Computed values

rubidium gallium chromium oxide (RbGaCr2O8) [C2/m, no. 12], Mg at the Ga position by HSE (remark: further charges may be stable) -> transition level above valence band (+1/-1) 0.67 eV, transition level below conduction band (+1/-1) 3.09 eV